DFT results

1. GaIn3AlN5 (#160), fixed ScIn3AlN5 cell: DFT (r2SCAN) mean distance to the nearest neighbour 2.047 Å, mean distance from the Ga site to its 4 nearest neighbours 2.042 Å